* Mn4NbPb (#216): PBEsol+DMFT calculated bandgap energy 0.00 eV
* K2Li2SeTe (#99): HSE06 calculated direct gap Eg,dir 3.239 eV, Voigt–Reuss–Hill shear modulus 14.39 GPa, polycrystalline Young's modulus (Hill) 35.69 GPa, single-crystal elastic constant C11 46.06 GPa, single-crystal elastic constant C12 9.11 GPa, single-crystal elastic constant C13 15.15 GPa